Calculations on YCu2Si2 [I4/mmm] with PBEsol yield an average volume per atom of 15 Å3/atom.
Calculations on double perovskite Ca2NiO6W with derived from displacements and Berry phases for the dielectric response (r²SCAN+U) yield an average polar-mode frequency ⟨ω⟩ of 259 cm-1.
With r²SCAN+U+rVV10, we obtain for the (121) surface of CaMnO3 [Pnma] an ionisation energy of 6.6 eV.
Calculations on ILaTe [Pmmn, #59] with r2SCAN yield an average volume per atom of 46 Å3/atom.
With AMSET without the carriers' screening of phonons (r²SCAN's bands fitted to HSE06's, with spin-orbit coupling), we obtain for CuZn2GaTe4 [I-42m] an n-type Seebeck coefficient S (10¹⁹ cm⁻³, 600 K, AMSET) of -296 μV K⁻¹, a Fröhlich scattering rate for electrons in the pristine material at 600 K of 46.5 per ps, a relative contribution of polar optical phonons to electron scattering in the pure crystal at 600 K of 84 % and an n-type electrical conductivity from AMSET at a carrier density of 10¹⁹ cm⁻³ and T = 600 K of 126 S/cm.
With HSE06, we obtain for Hf2AlN MAX phase [P63/mmc] a ΔHf of -1.1 eV atom⁻¹.
With r²SCAN with independent particles and r²SCANh's gap, where absorption reaches 1 per μm, we obtain for TiGeO4 [Cmmm] (gap: own, wavelength: 589, thickness: 500) (remark: 0.71 eV above the gap) a photon energy at α = 1 × 10⁴ cm⁻¹ of 3.35 eV.
With HSE06, we obtain for YO(OH) [P21/m] a computed energy gap of 5.8 eV.
With phonons at Γ and the response to a field (r²SCAN), we obtain for spinel cadmium aluminum sulfide [Fd-3m, #227] a static dielectric constant used in AMSET of 10.7 and a polar phonon effective energy ħω_eff of 48 meV.
Calculations on Mn6ScSi6 (10-11) [P6/mmm, #191] with r2SCAN yield a specific surface energy of 2.0 J/m2.
With vdW-DF-cx, we obtain for C2Y3 [P-3m1, #164] a ΔHf of -0.4 eV atom⁻¹.
With r²SCAN+rVV10, we obtain for PtSnTe [Pca21, #29] a crystal density of 10.59 g/cm^3, a signed distance to the hull of all other phases (positive above) of -100 meV atom⁻¹ and a cohesive energy of 4.61 eV atom⁻¹.